an antiparallel bilayer of PtS2 in AbC CbA stacking, under a vertical pressure of 8 GPa, sites lettered from the bottom, anions in capitals
functional: r2SCAN+rVV10
remark: not checked against measurements
energy (enthalpy) measured from the AbC AcB registry: 505.33 meV per unit cell
perpendicular distance between facing atomic planes of neighbouring layers: 3.107 angstrom

an antiparallel bilayer of ZrSe2 with its upper layer shifted 5/12 of the cell's long diagonal from AbC CbA stacking, under a vertical pressure of 4 GPa, sites lettered from the bottom, anions in capitals, AbC AcB is at 1/3
functional: r2SCAN+rVV10
remark: not checked against measurements
energy (enthalpy) measured from the AbC AcB registry: 20.53 meV per unit cell
perpendicular distance between facing atomic planes of neighbouring layers: 2.819 angstrom
electrostatic potential difference (vacuum above minus vacuum below): 57.5 mV

antiparallel bilayer of HfS2 with its upper layer shifted 5/12 of the cell's long diagonal from AbC CbA stacking, under a vertical pressure of 1 GPa, sites lettered from the bottom, anions in capitals, AbC AcB is at 1/3
functional: r2SCAN+rVV10
remark: not checked against measurements
energy (enthalpy) measured from the AbC AcB registry: 9.75 meV per unit cell
perpendicular distance between facing atomic planes of neighbouring layers: 3.000 angstrom
electrostatic potential difference (vacuum above minus vacuum below): 25.8 mV